DFT results

SnZr2MoS8 (space group C2/m), neutral Sn-on-Zr antisite, 24-atom cell, from the pure elements by MACE-MPA-0 (machine-learned potential) -> formation energy 3.3 eV
RhNiCu2Al4 (space group Amm2), neutral Rh vacancy, 32-atom cell, from the pure elements by GGA-PBEsol -> formation energy 2.0 eV
In3GaAl3As7 (space group Imm2), V_Al[0] center (site 3 of 3), 28-atom supercell, elemental reference states by optB88-vdW (remark: doubtful: it includes the strain energy of another functional's geometry) -> formation energy 3.3 eV
YTlGeBr6 (space group P312), Br_i[0] center, 27-atom supercell, elemental reference states by r²SCAN -> formation energy 0.2 eV
Hf2ZrS4Se2 (space group P-3m1), Zr_i[0] center, 36-atom supercell, elemental reference states by rev-vdW-DF2 (remark: doubtful) -> formation energy -2.0 eV
Pt2Cu5Zn (space group Pbam), V_Zn[0] center, 32-atom supercell, elemental reference states by r²SCAN -> formation energy 2.1 eV
Ba2ZrPdO6 (space group Fm-3m), neutral O vacancy, 40-atom cell, from the pure elements by vdW-DF2 (remark: doubtful: it includes the strain energy of another functional's geometry) -> formation energy 2.6 eV
Al8PAs3Sb4 (space group Pm), neutral Al vacancy (site 5 of 8), 32-atom cell, from the pure elements by SOGGA (remark: doubtful) -> formation energy 2.1 eV